{"compound": "Cs2ZrBr4F2", "space_group": "C2/m", "method": "r2SCAN+rVV10", "nearest neighbours (Zr–F) [Å]": 1.98, "nearest neighbours (Zr–Br) [Å]": 2.65, "nearest neighbours (Cs–F) [Å]": 3.01}